{"compound": "Ba4O12PbPoZr2", "space_group": "R3, rhombohedral", "method": "r2SCANh", "calculated band gap [eV]": 2.8}